First-principles data

formula & symmetry & system & functional & remark & isotropic ⁹¹Zr hyperfine coupling a [MHz] \\
\hline
monoclinic ZrO2 & P21/c & Fe on Zr's site, charge 0, spin 2, about C1 symmetry, nucleus: Zr with 7 O at 2.04 to 2.27 Å, 3.15 Å from the atom with the most spin & DD-PBE0 on HSE06 geometries & hardly checked against measurements for such a metal; the ground state is unsure; the isotropic part is numerically unsure by about 3 MHz; the isotropic part lacks core polarization & -3.81 \\
ordered Hf$_{0.5}$Zr$_{0.5}$O$_{2}$ & Pc & oxygen-site fluorine, polar orthorhombic phase, Hf and Zr in alternate (001) planes, charge 0, spin 1/2, on the O site with 1 Hf and 2 Zr at a mean 2.11 Å, about C1 symmetry, nucleus: Zr with 7 O at 2.07 to 2.22 Å, 3.33 Å from the atom with the most spin & DD-PBE0 on HSE06 geometries & hardly checked against measurements for such a metal; much of the isotropic part may be the PAW potential's error; the isotropic part is numerically unsure by about 3 MHz; the orbital term is left out, and may be large; the isotropic part lacks core polarization & 16.1 \\